When the reaction O-AlMe2* + H2O2 → O-AlMe(OMe)* + H2O (oxidant's insertion; following O-H* + AlMe3 → O-AlMe2* + CH4; the grafted Al is bonded to one O and one OH of the surface) on α-cristobalite SiO2(101) at a hydroxyl coverage of 4.9 nm⁻² (one OH per silanol Si) (cell area 1.63 nm²) is calculated with RPBE//r2SCAN+rVV10 (remark: not checked against measurements), the E_ads before reaction (negative = bound) is -0.33 eV, the net energy change from isolated reactants to isolated products is -3.93 eV, the relative energy of the adsorbed product state before desorption (separated reactants = 0) is -4.36 eV and the desorption energy E_des of the gaseous product is 0.43 eV.
We ran HSE06-D3(BJ)//r2SCAN+rVV10 with a ωB97M-V cluster correction on the reaction Si-H* + Ge(OEt)4 → Si-Ge(OEt)3* + EtOH (ligand exchange on a hydrogen-ended surface) on hydrogen-passivated Si(100)-2×1 surface with one H bonded to each dimer Si atom (cell area 1.18 nm²) (remark: not checked against measurements) and found that its E_ads before reaction (negative = bound) is -0.68 eV, its net energy change from isolated reactants to isolated products is -0.45 eV, its relative energy of the adsorbed product state before desorption (separated reactants = 0) is -1.04 eV and its desorption energy E_des of the gaseous product is 0.59 eV.
We ran HSE06-D3(BJ)//r2SCAN+rVV10 on the reaction N-H* + ZrCl4 → N-ZrCl3* + HCl (first ligand exchange) on (NH2 + H)/AlN(10-10) at a coverage of one NH2 on each surface Al and one H on each surface N (cell area 0.93 nm²) (remark: not checked against measurements) and found that its E_ads before reaction (negative = bound) is -2.36 eV.
When the reaction NH3 → NH2* + H* (dissociative adsorption) on bare GaN(10-10) facet (0.99 nm² supercell) is calculated with r2SCAN+rVV10 (remark: not checked against measurements), the reactant adsorption energy (negative if bound) is -1.64 eV, the overall reaction energy, from the separated reactants to the product is -1.67 eV and the reaction energy at the most stable site found, from separated reactants to product is -2.14 eV.
When the reaction O-H* + ZrCp(NMe2)3 → O-Zr(C5H5)(NMe2)2* + HNMe2 (first ligand exchange) on hydroxylated HfO2(-111) (monoclinic) with 2.3 terminal OH, 2.3 bridging OH and 2.3 H2O per square nanometre (1.31 nm² supercell) is calculated with rev-vdW-DF2//r2SCAN+rVV10 (remark: not checked against measurements), the reactant adsorption energy (negative if bound) is -0.88 eV, the E(separated products) − E(separated reactants) is -1.36 eV and the energy change from separated reactants to products still adsorbed on the surface is -0.99 eV.
When the reaction O-H* + Zr(NMe2)4 → O-Zr(NMe2)3* + HNMe2 (first ligand exchange) on chlorinated α-Al2O3(0001) with surface densities of 5.1 nm⁻² terminal Cl and 5.1 nm⁻² bridging OH (1.37 nm² supercell) is calculated with r2SCAN+rVV10 (remark: not checked against measurements), the reactant adsorption energy (negative if bound) is -1.34 eV, the energy change from the separated reactants to the separated products, at the energetically preferred site found is -1.06 eV and the energy change from separated reactants to products still adsorbed on the surface is 0.79 eV.
When the etch step (*Ge)SiH2(OH) + HCl(g) → *GeH + SiH2Cl(OH)(g) (HCl breaking the last Si-Ge back bond) on Ge(111):H (1 H per top Ge) (cell area 1.25 nm²) is calculated with HSE06-D3(BJ)//r2SCAN+rVV10 with a CCSD(T) cluster correction (remark: not checked against measurements), the E_ads of the reactant (negative if bound) is -0.28 eV, the net energy change from isolated reactants to isolated products is -0.57 eV, the relative energy of the adsorbed product state (separated reactants = 0) is -0.83 eV and the desorption energy of the gas-phase product is 0.26 eV.
We ran HSE06-D3(BJ)//r2SCAN+rVV10 on the reaction H2 → H* + H* (dissociative adsorption) on bare wurtzite ZnO(10-10) (cell area 1.34 nm²) (remark: not checked against measurements) and found that its E_ads before reaction (negative = bound) is -0.20 eV and its reaction energy from the separated reactants to the product, at the best site found is -0.68 eV.
When the reaction H2S(g) → SH* + H* (dissociative adsorption; SH goes to the In atom and H to the P atom) at two top atoms that face each other across a trough (bare In and bare P) on clean InP(110) (1.47 nm² cell) is calculated with rev-vdW-DF2//r2SCAN+rVV10 (remark: not checked against measurements), the E_ads before reaction (negative = bound) is -0.81 eV and the ΔE from reactants at infinite separation to product is -0.85 eV.
We ran HSE06-D3(BJ)//r2SCAN+rVV10 on the reaction N-SiH2(NHtBu)* + N → N-SiH(NHtBu)* + NH (hydrogen abstraction by a radical; following N-H* + SiH2(NHtBu)2 → N-SiH2(NHtBu)* + tBuNH2; the grafted Si is bonded to one NH of the surface) on β-Si3N4(0001) with respective NH2 and NH surface densities of 6.0 and 6.0 nm⁻² (cell area 1.50 nm²) (remark: not checked against measurements; no other adsorption site was searched) and found that its E_ads before reaction (negative = bound) is -0.12 eV.
We ran rev-vdW-DF2//r2SCAN+rVV10 on the etch step (*Ge)(*Si)SiCl2 + Cl(g) → (*Ge)SiCl3 + *Si• (Cl• breaking the Si-Si back bond; once the site has reacted with 1 Cl2) on Si0.5Ge0.5(100)-(2×1), with one Cl on each dimer atom (1.22 nm² cell) (remark: not checked against measurements; includes the strain of a crowded layer; one random arrangement of the alloy; without the halogen atom's spin-orbit coupling) and found that its reactant adsorption energy before reaction (negative means binding) is -0.46 eV.
When the reaction AsH2C(CH3)3(g) → AsHC(CH3)3* + H* (dissociative adsorption) at the two atoms of one dimer (bare As and bare As) on clean InAs(001)(2×4)-β2 (topmost dimer, cell area 2.96 nm²) is calculated with RPBE//r2SCAN+rVV10 (remark: not checked against measurements; the adsorbed state is at another site), the reactant adsorption energy (negative if bound) is -0.02 eV.
We ran rev-vdW-DF2//r2SCAN+rVV10 on the reaction O-H* + InMe3 → O-InMe2* + CH4 (first ligand exchange) on bixbyite-structure Y2O3(111) surface hydroxylated with 3.1 bridge-bonded OH per nm² (1.94 nm² supercell) (remark: not checked against measurements) and found that its reactant adsorption energy (negative if bound) is -1.57 eV, its E(separated products) − E(separated reactants) is -1.49 eV, its energy change from separated reactants to products still adsorbed on the surface is -1.66 eV and its E_des of the gaseous product is 0.17 eV.
We ran r2SCAN+rVV10 on the reaction CH3Cl(g) → CH3* + Cl* (dissociative adsorption) at two neighbouring atoms of a step's edge (bare C and bare C) on H-precovered 4H-SiC(0001) surface with bilayer steps, bare only where the reaction needs open sites (2.62 nm² supercell) (remark: not checked against measurements) and found that its reactant adsorption energy (negative if bound) is -0.26 eV and its overall reaction energy, from the separated reactants to the product is -2.64 eV.
We ran rev-vdW-DF2//r2SCAN+rVV10 on the ligand transfer F* + TiCl4 → Cl* + TiFCl3, which hands Cl to a top Ca atom (originally bonded to 7 F) on CaF2(111) (1.52 nm² cell) (remark: not checked against measurements) and found that its reactant adsorption energy before reaction (negative means binding) is -0.84 eV, its energy of reaction between the separated reactants and the separated products is -0.32 eV, its reaction energy with products still adsorbed, relative to the separated reactants is -1.13 eV and its desorption energy (E_des) of the gas-phase product is 0.81 eV.